First-principles data

| Compound | Space group | Case | Theory | Result |
|---|---|---|---|---|
| CuIn₂PS₂ | I4̄m2, No. 119 | - | r2SCAN | maximum directional lattice thermal conductivity at 300 K from the Boltzmann transport equation with r2SCAN 8.73 W m⁻¹ K⁻¹ |
| Sc₂SeS₂ | Fddd, No. 70 | temperature: 300 | r2SCAN | maximum directional lattice thermal conductivity at 300 K from the Boltzmann transport equation with r2SCAN 5.35 W m⁻¹ K⁻¹; average lattice thermal conductivity κL at 300 K without isotope scattering (Boltzmann transport equation, r2SCAN) 5.11 W m⁻¹ K⁻¹; Γ_4ph/Γ_total of heat-carrying phonons at 300 K (r2SCAN, BTE) 3.8 %; MFP below which phonons contribute 50% of κ_lat at 300 K (r²SCAN, BTE) 58.2 nm; lattice contribution to the thermal conductivity along a at 300 K (Boltzmann transport, r2SCAN functional) 5.35 W m⁻¹ K⁻¹; κ_lat,b (300 K, BTE, r2SCAN) 5.08 W m⁻¹ K⁻¹ |